r²SCAN with HSE06 band edges run on Ba2CaC6O6N6 in R-3, F_O center, atomic chemical potentials pinned by the products of host decomposition (remark: further charges may be stable) finished: formation energy with Fermi level in mid gap = 2.43 eV